First-principles data

Crystal  Symmetry  Method  Calculated direct band gap [eV]  Directional harmonic mean hole mass ⟨1/mh*⟩⁻¹ [m_0]
Na₂ScPSe₂S₂  P2/m  hybrid DFT (HSE06)  1.959  0.352